Computed values

Calculations on one NH3 molecule in BPSG with an atomic ratio B:P:Si = 3:2:14 (modeled as Si$_{28}$B$_{6}$P$_{4}$O$_{75}$) (one cell's bottleneck, ring composition 8 Si, 3 B, 1 P, 12 O, center 2.08 Å from the nearest unperturbed host atom, shortest guest–host distance 1.91 Å (H–O)) with transition-state theory on r2SCAN+rVV10 (remark: not checked against measurements; the glass is a bond-switching model; a lower path may be missing; uncertain by an order of magnitude or more; a real film may be far more permeable) yield a log10 of the permeability in mol/(m s Pa) (that cell's, dilute gas, 200 °C) of -23.0, a log10 of the permeability in mol/(m s Pa) (that cell's, dilute gas, 400 °C) of -20.9 and a log10 of the permeability in mol/(m s Pa) (that cell's, dilute gas, 900 °C) of -18.7.
Calculations on an In atom (with a share of the trapped electrons; neighbours O at 2.06, 2.18 and 2.19 Å; nearest metal Zn at 2.63 Å; 1.86 Å from the defect) at an O vacancy (charge 0; the missing O was bonded to 1 In and 3 Zn; nearest metals Zn at 1.8 Å, In at 1.9 Å, Zn at 2.3 Å and Zn at 2.7 Å) in low-density amorphous structure of InGaZnO$_{4}$ at 5.24 grams per cubic centimetre with HSE06 on r2SCAN geometries (remark: such values missed their lab check, which had only other elements; a learned potential made the glass) yield a quadrupole coupling C_Q of ¹¹⁵In of -387 MHz and a field-gradient asymmetry η of 0.74.
With DFT-PBEsol, we obtain for Os on W's site at the 1/2⟨111⟩ screw dislocation in W (space group Im-3m) (Burgers vector 1/2⟨111⟩, line along ⟨111⟩, one defect per 8.2 Å of line) a distance from Os to its nearest atom (in the bulk) of 2.74 Å and a Löwdin charge of Os (in the bulk) of 0.26 e.
Calculations on the gas-phase reaction BiH2(NMe2) → BiH + HNMe2 with CCSD(T)//PBE0-D3(BJ) (remark: not checked against measurements; the products need a change of spin) yield an activation enthalpy at 298 K (one step) of 130.2 kJ/mol.
With RPBE//rev-vdW-DF2, we obtain for CoO adsorbed on the Co(0001) surface (remark: the same calculation in rev-vdW-DF2 missed its lab check on binding energies) a harmonic free energy of adsorption at 10 Pa (200 °C) of -2.24 eV, a harmonic free energy of adsorption at 10 Pa (300 °C) of -1.98 eV and a harmonic free energy of adsorption at 10 Pa (400 °C) of -1.72 eV.
With rev-vdW-DF2 on r2SCAN+rVV10 geometries, we obtain for one NH3 molecule in phosphosilicate glass with one P to eight Si (modelled as Si32P4O74) (at one cell's bottleneck, in a ring of 7 Si, 2 P and 9 O atoms, centred 2.32 Å from the nearest atom of the undisturbed glass, closest contact H to O 2.05 Å) (remark: not checked against measurements; the glass is a bond-switching model) a barrier to permeation (highest point of the easiest path through the glass, relative to the free gas) of 0.14 eV and a barrier to diffusion (highest point of the easiest path through the glass, relative to the lowest site) of 0.96 eV.
With a mean-field microkinetic model on rev-vdW-DF2 (worse than guessing on published processes), we obtain for thermal-mode ALD Ir on Ir(111) (precursor: IrCl3, co-reactant: HCOOH) (doses: 10 Pa for 2 s then 100 Pa for 10 s, with 5 s purges) (remark: this model missed its lab check; no growth of Ir; that may be false, as this functional puts deposition too far uphill; growth may be false, as a reactant would probably just condense) a net Ir growth per cycle (100 °C) of 0.012 atoms/nm².
With LAK on r2SCAN geometries, we obtain for an O atom (bonded to 1 In, 1 Ga and 1 Zn at 1.86 to 2.18 Å) in amorphous indium gallium zinc oxide with an atomic ratio of In:Ga:Zn = 2:1:1 (quenched, defect-free, sample ID 1) (remark: such values missed their lab check; a learned potential made the glass) a quadrupole coupling C_Q of ¹⁷O of 4.36 MHz.
Calculations on the reaction N-H* + Ru(EtCp)(dmpd) → N-Ru(dmpd)* + EtCpH (Ru(EtCp)(dmpd) = (2,4-dimethylpentadienyl)(ethylcyclopentadienyl)ruthenium) at a full inhibitor layer of butanal (bound by butanal → C4H8O*; 0.9 per nm²) on amorphous Si3N4 with 4.3 NH2 and 4.3 NH per nm² (1.16 nm² cell, gas at 10 Pa) with transition-state theory on r2SCAN+rVV10 (remark: not checked against measurements; crowded by its periodic images; its edge-sharing tetrahedra may be unusually reactive; one patch of a glass that a learned potential made; the product can fall back, so it assumes a further step that takes 1 s; the slab has a lower form; with estimated vibrations) yield a log10 of the net rate per site in s⁻¹, ignoring competing reactions (150 °C) of -20.3, a log10 of the net rate per site in s⁻¹, ignoring competing reactions (250 °C) of -18.4 and a log10 of the net rate per site in s⁻¹, ignoring competing reactions (350 °C) of -15.4.
With DFT-HSE06, we obtain for a pair made of Sn replacing Si and B replacing Si in quartz (SiO$_{2}$) (space group P3$_{2}$21) (charge 0, spin 1/2, about C1 symmetry, nucleus: O with 1 B at 1.49 Å and 1 Si at 1.65 Å, 2.1 Å from the atom with the most spin) a net p spin on the atom (in its PAW sphere) of 0.370 electrons.
Calculations on the aqueous cleavage of the Si-O bond of Si(OSiH3)2(OH)-OSiH3 (a cluster model of SiO2) by HO2⁻ (keeping its O-O bond) (3 further explicit waters, etchant at 1 mol/L, associative path) with ωB97M-V/SMD//B3LYP-D4 (remark: this method missed its lab check) yield a gas-phase electronic part of the Gibbs energy barrier at 25 °C of 34.3 kJ/mol, a continuum solvation part of the Gibbs energy barrier at 25 °C of 21.3 kJ/mol, a zero-point part of the Gibbs energy barrier at 25 °C of 1.7 kJ/mol, a thermal enthalpy part of the Gibbs energy barrier at 25 °C of -5.4 kJ/mol and an entropic (-TΔS) part of the Gibbs energy barrier at 25 °C of 13.9 kJ/mol.
Calculations on Ni impurity in Al$_{3}$Sc (space group Pm-3m) (rich conditions defined by equilibrium with the elemental solids or by vacancy formation energies falling to zero, other intermetallic or compound phases disregarded) with optB86b-vdW on r2SCAN geometries (remark: the same calculation in r2SCAN missed its lab check) yield an equilibrium activation energy of diffusion by Al vacancies, from its most stable site (Al-rich) of 2.74 eV and an equilibrium activation energy of diffusion by Al vacancies, from its most stable site (Sc-rich) of 2.10 eV.